Calculated properties

[GGA-PBEsol] monoclinic SiGeN2O (P2_1) (remark: doubtful: it includes the strain energy of another functional's geometry): E_mix (ref. Si2N2O and Ge2N2O, both Cmc21) = 2.285 meV atom⁻¹